- trigonal As [P$\bar{3}$m1], neutral As self-interstitial, vs. pure elements, 36 atoms/cell: r2SCAN+D4 defect formation enthalpy ΔH$_{f}$ 1.98 eV
- orthorhombic intermetallic Ag$_{6}$ZnSn$_{2}$ [Immm], neutral Ag vacancy (10-fold site), vs. pure elements, 27 atoms/cell: PET-OMat-S (machine-learned potential) defect formation enthalpy ΔH$_{f}$ 0.55 eV
- monoclinic CdZn$_{5}$SSe$_{5}$ [Cm], neutral Zn self-interstitial, vs. pure elements, 36 atoms/cell: GGA-PBEsol defect formation enthalpy ΔH$_{f}$ 2.18 eV
- monoclinic tin silicide (Sn$_{7}$Si$_{5}$) [Pm], neutral Si vacancy (site 4 of 5), Si-rich case, periodic cell with 24 atoms: LDA (remark: doubtful: it includes the strain energy of another functional's geometry) defect formation enthalpy ΔH$_{f}$ 1.63 eV
- ZrTiN2 [I41/amd], neutral N vacancy, 32-atom cell, from the pure elements: GGA-PBEsol defect formation enthalpy ΔH$_{f}$ 3.07 eV
- BaCoS2O8 [R-3], neutral Co vacancy, 48-atom cell, from the pure elements: r²SCAN (remark: doubtful) defect formation enthalpy ΔH$_{f}$ 4.72 eV
- rhombohedral Ge$_{6}$SiC [R3m], neutral Si vacancy, vs. pure elements, 32 atoms/cell: GGA-PBEsol defect formation enthalpy ΔH$_{f}$ 2.87 eV
- monoclinic Sn$_{3}$Ge$_{5}$Se$_{5}$Te$_{3}$ [Cm], neutral Se vacancy (site 4 of 4), vs. pure elements, 32 atoms/cell: LDA (remark: doubtful: it includes the strain energy of another functional's geometry) defect formation enthalpy ΔH$_{f}$ 2.30 eV
- orthorhombic Ge$_{5}$Si$_{2}$C [Cmm2], neutral Cu in an interstitial position, vs. pure elements, 32 atoms/cell: MACE-MPA-0 (machine-learned potential) defect formation enthalpy ΔH$_{f}$ 0.52 eV
- orthorhombic InGa$_{4}$P$_{4}$Sb [Imm2], neutral Ga on the P site (next to 4 Ga), vs. pure elements, 30 atoms/cell: r²SCAN defect formation enthalpy ΔH$_{f}$ 2.27 eV
- tetragonal intermetallic Ru$_{3}$CoNi$_{2}$Al$_{6}$ [I4/mmm], neutral Ni vacancy, vs. pure elements, 24 atoms/cell: HSE (remark: doubtful: it includes the strain energy of another functional's geometry) defect formation enthalpy ΔH$_{f}$ 2.09 eV
- tetragonal intermetallic Y$_{2}$Pd$_{3}$CuGa$_{4}$ [P$\bar{4}$m2], neutral Y vacancy, vs. pure elements, 30 atoms/cell: HSE (remark: doubtful: it includes the strain energy of another functional's geometry) defect formation enthalpy ΔH$_{f}$ 3.91 eV
- rhombohedral GaB$_{4}$P$_{5}$ [R3m], neutral Ga self-interstitial, vs. pure elements, 40 atoms/cell: GGA-PBEsol defect formation enthalpy ΔH$_{f}$ 3.55 eV
- triclinic La$_{6}$IrP$_{2}$Se$_{3}$ [P$\bar{1}$], neutral La self-interstitial, vs. pure elements, 36 atoms/cell: HSE (remark: doubtful: it includes the strain energy of another functional's geometry) defect formation enthalpy ΔH$_{f}$ 3.23 eV
- trigonal cadmium mercury zinc telluride (Cd$_{3}$HgZn$_{2}$Te$_{6}$) [P3m1], neutral Hg on the Te site (site 4 of 6), vs. pure elements, 36 atoms/cell: PET-OMat-S (machine-learned potential) defect formation enthalpy ΔH$_{f}$ 2.35 eV
- orthorhombic ordered In$_{0.75}$Al$_{0.25}$Sb [Amm2], neutral Sb vacancy (next to 2 Al and 2 In), vs. pure elements, 32 atoms/cell: LDA (remark: doubtful: it includes the strain energy of another functional's geometry) defect formation enthalpy ΔH$_{f}$ 2.96 eV
- Ca4HfNb3N8 [R-3m], neutral Nb vacancy, 32-atom cell, from the pure elements: SevenNet-0 (machine-learned potential) defect formation enthalpy ΔH$_{f}$ 3.86 eV
- monoclinic titanium tantalum vanadium silicide (TiTa$_{2}$VSi$_{8}$) [C2], neutral Si vacancy (next to 4 Si, 2 Ta and 2 V), vs. pure elements, 36 atoms/cell: PET-OMat-S (machine-learned potential) defect formation enthalpy ΔH$_{f}$ 0.41 eV
- Y2PdAg [P4/mmm], neutral Y vacancy, 32-atom cell, from the pure elements: WC (remark: doubtful: it includes the strain energy of another functional's geometry) defect formation enthalpy ΔH$_{f}$ 2.14 eV
- orthorhombic intermetallic ScPtZn [Cmcm], neutral Sc on the Zn site, vs. pure elements, 36 atoms/cell: r²SCAN defect formation enthalpy ΔH$_{f}$ 0.14 eV
- rhombohedral Sn$_{3}$Si$_{4}$Ge$_{7}$ [R3], neutral Si vacancy (site 1 of 2), vs. pure elements, 28 atoms/cell: BLYP defect formation enthalpy ΔH$_{f}$ 2.18 eV
- triclinic indium gallium antimonide (In$_{6}$GaSb$_{7}$) [P1], neutral In vacancy (site 2 of 6), vs. pure elements, 28 atoms/cell: r2SCAN+SOC (remark: doubtful: it includes the strain energy of another functional's geometry) defect formation enthalpy ΔH$_{f}$ 2.69 eV
- hexagonal calcium iron nitride (Ca$_{3}$FeN$_{3}$) [P6$_{3}$/m], neutral N vacancy, vs. pure elements, 28 atoms/cell: r2SCAN+rVV10 defect formation enthalpy ΔH$_{f}$ 2.69 eV
- monoclinic HfTiSe$_{3}$Te [Pm], neutral Hf vacancy, vs. pure elements, 24 atoms/cell: HSE06+D3(BJ) (remark: doubtful: it includes the strain energy of another functional's geometry) defect formation enthalpy ΔH$_{f}$ 6.82 eV